DFT results

compound & space group & case & functional & remark & calculated band gap [eV] & measured \\
\hline
Sr3SiO5 & P4/ncc & - & hybrid DFT (HSE06) & - & 5.49 & - \\
InGeSiAs & I2_12_12_1 & - & an optimally tuned hybrid with spin-orbit coupling & - & 0.79 & - \\
PbZrO3 (lead zirconate) & R3c & - & hybrid DFT (HSE06) & - & 4.13 & - \\
ZrHg2 & P4/mmm & - & DFT (r2SCAN) & - & 0.00 & - \\
Ca6La5InGa18O6S36 & P1 & - & hybrid DFT (HSE06) & - & 2.54 & - \\
In3Mo2S7 & P-6 & - & hybrid DFT (HSE06) & - & 1.47 & - \\
CdZn2F6 & P4_2/mnm & - & DD-RSH-CAM with spin-orbit coupling & - & 9.51 & - \\
Al3IrTe6 & P-31c & - & r2SCAN+rVV10 & - & 1.21 & - \\
ZnPdF6 & R-3 & - & r2SCAN0 & - & 5.20 & - \\
K2ZnH2Te & Pmmn & - & an optimally tuned hybrid with spin-orbit coupling & - & 4.57 & - \\
Mg2Zr5O12 & P1 & - & DFT (r2SCAN) & - & 4.52 & - \\
Cu2Mg10Zn13Te24 & Pm & - & DD-r2SCANH with spin-orbit coupling & - & 2.34 & - \\
K2MgSn & P6_3/m & - & hybrid DFT (HSE06) & - & 0.00 & - \\
WBSe3 & R3m & - & hybrid DFT (HSE06) & - & 1.73 & - \\
InGa15As16 & P3m1 & - & DFT (r2SCAN) & - & 0.83 & - \\
orthorhombic GeS & Pnma & - & hybrid DFT (HSE06) & - & 0.50 & band gap 1.77 eV (298 K) \\
Mg2ZnTe3 & Pnnm & - & hybrid DFT (HSE06) & - & 2.81 & - \\
Na2Mo3O10 & C2/c & - & DFT (r2SCAN) & - & 3.55 & - \\
Th7Co4Ge2Si7 & P2_1/m & - & DFT (r2SCAN) & - & 0.00 & - \\
Mg4InPTe4 & P2_1 & - & hybrid DFT (HSE06) & - & 2.59 & - \\
Ba7SrPb6Ti2O24 & R32 & - & DD-r2SCANH with spin-orbit coupling & - & 2.32 & - \\
PdAl4F15 & C2 & - & hybrid DFT (HSE06) & - & 2.29 & - \\
Pd3As & I-4 & - & hybrid DFT (HSE06) & - & 0.00 & - \\
NaInZrTeSe6 & C2 & - & r2SCAN+rVV10 & - & 0.92 & - \\
SrCaSi & Pnma & start: r²SCAN & GW (G0W0@r2SCAN) & - & 0.97 & - \\
NaTlCu12Al16Th2O48 & Fm-3 & - & DFT (r2SCAN) & - & 1.32 & - \\
CuMgHgAlTe4 & I-4 & - & DFT (r2SCAN) & - & 1.29 & - \\
LaHo3(OH)12 & P-6 & - & hybrid DFT (HSE06) & 4f levels left out & 5.44 & - \\
Sr23AgW7TcO48 & P-1 & - & r2SCANh & - & 1.67 & - \\
Ba2MgTe3 & Pnma & - & hybrid DFT (HSE06) & - & 2.24 & - \\
half-Heusler HfCoSb & - & - & DFT (r2SCAN) & - & 1.30 & - \\
Chevrel-phase YbMo6S8 & - & - & DFT (r2SCAN) & - & 0.00 & - \\